Simulation summary

Ti2Pt2GeSi (R3m) by DFT (PBEsol) → enthalpy of formation -0.94 eV/atom
NaInF₄ (R3̄m), Ca substituting for In, 1 of 4 replaced by DFT-LDA (remark: doubtful: a missing or small moment may come from starting with too little spin, or none) → total magnetic moment per cell 0.000 Bohr magnetons, maximum local spin moment 0.000 Bohr magnetons
bcc Fe (Im3̄m), (111) surface plane, 4.9 Å thick by PW91 → electron work function 3.47 eV [measured: work function 4.81 eV (bcc, single crystal, (111) face, photoemission)]
ordered Ta₁.₅Nb₀.₅O₅ (Amm2), neutral O monovacancy (site 1 of 6), 28-atom supercell, referenced to the pure elements by MACE-MPA-0+D3(BJ) (machine-learned potential) → defect formation energy 5.60 eV
WC-type NbN, (112̄0) surface plane, 5.9 Å thick by DFT (PBE) → electronic DOS in a window of about ±0.2 eV centered on the Fermi energy 0.609 states/eV per atom
Mg₂Sn (P6̄2m), (101̄0) surface plane, 4.9 Å thick by DFT-LDA (remark: doubtful: the k-mesh, or the interpolation on it, may be too coarse) → electronic DOS in a window of about ±0.2 eV centered on the Fermi energy 0.319 states/eV per atom
ZnAg₃ (P6₃/mmc), (0001) surface plane, 11.6 Å thick by DFT (PBEsol) (remark: doubtful) → electronic DOS in a window of about ±0.2 eV centered on the Fermi energy 0.363 states/eV per atom
Ti3CN2 (Immm), (010) surface, 4.2 Å film by DFT (PBEsol) → electronic DOS in a window of about ±0.2 eV centered on the Fermi energy 0.422 states/eV per atom
Na2CaOF2 (P4/mmm) by WC → theoretical largest energy gap near the Fermi level 2.350 eV, theoretical occupied-unoccupied gap 2.350 eV
Ir₅CoAl₆ (Cmmm), (010) surface plane, 12.7 Å thick by DFT-LDA → electron work function 5.14 eV
wurtzite AlN, (101̄0) surface plane, 8.1 Å thick by rVV10 → theoretical E_gap 2.47 eV [measured: bulk AlN (2H, P63mc): band gap 6.2 eV (direct)]
TiPBr (P3m1), two-dimensional crystal, number of layers: 2 by r²SCAN+D3(BJ) → mean nearest-neighbor separation 2.493 Å, thickness d from the bottommost to the topmost atom 9.100 Å, average layer-to-layer distance 6.092 Å
ordered Zr₀.₅Ti₀.₅N (Pmmn), neutral Ti monovacancy, 32-atom simulation cell by r²SCAN+rVV10 → electronic DOS in a window of about ±0.4 eV centered on the Fermi energy 0.363 states/eV per atom
Al2GeSiO7 (Cm), (010) surface, 7.8 Å film by r2SCAN meta-GGA → E_vac − E_CBM 4.05 eV
AuBe (P2₁3), neutral B interstitial, Be-rich environment, 32 atoms per supercell by revTPSS (remark: doubtful: it includes the strain energy of another functional's geometry) → defect formation energy 1.56 eV
Ti2MoAl (Fm-3m), neutral Mo-on-Al antisite, 32-atom cell, from the pure elements by DFT-LDA (remark: doubtful: it includes the strain energy of another functional's geometry) → defect formation energy 0.54 eV